First-principles data

silica [P21], (100) face, 13.1 Å film / RPBE (remark: doubtful: it includes the strain energy of another functional's geometry) / surface energy: 1.74 J/m2; vs measured: SiO2 (phase not stated): mean surface energy = 0.287 J/m² (surface free energy in vacuo)
Zr2Zn [I4/mmm], (100) face, 6.6 Å film / PBE / surface energy: 1.68 J/m2
ScCoSi [Pnma], (010) face, 4.0 Å film / PET-OMat-S (machine-learned potential) / surface energy: 1.75 J/m2
Sr2ZrTiO6 [I4/m], (100) face, 8.4 Å film / PBEsol / surface energy: 1.13 J/m2
C54 titanium disilicide, (001) face, 6.4 Å film / PBE / surface energy: 1.92 J/m2
LiMnS2 [R-3m], (11-20) face, 3.5 Å film / PBE (remark: not the ground state) / surface energy: 0.34 J/m2
wolframite indium tantalate [P2/c], (001) face, 10.4 Å film / LDA (remark: doubtful: it includes the strain energy of another functional's geometry) / surface energy: 1.64 J/m2
Cd2NF [R-3m], (11-20) face, 6.9 Å film / PBEsol / surface energy: 0.97 J/m2
PtSeTe [P3m1], (11-20) surface, 7.9 Å film / PBE / surface energy: 0.77 J/m2
baddeleyite-type titanium dioxide, (001) face, 4.9 Å film / MACE-MPA-0 (machine-learned potential) / surface energy: 0.41 J/m2; vs measured: TiO2 (rutile, P42/mnm): mean surface energy = 2.2 J/m² (surface enthalpy)
HfSiC2 [R3m], (11-20) face, 8.2 Å film / PBEsol / surface energy: 1.66 J/m2
HfZrN2 [Pmmn], (001) face, 16.5 Å film / PET-OMat-S (machine-learned potential) / surface energy: 1.47 J/m2
Ta2O5 [Cmmm], (010) surface, 6.5 Å film / PBEsol / surface energy: 0.78 J/m2
CoNiCu [I4mm], (110) face, 8.7 Å film / EAM (force field) / surface energy: 1.82 J/m2
Pb6S5Se [C2/m], (100) face, 19.2 Å film / PET-OMat-S (machine-learned potential) / surface energy: 0.34 J/m2
Ca3Au [Pnma], (100) face, 11.7 Å film / PBEsol / surface energy: 0.68 J/m2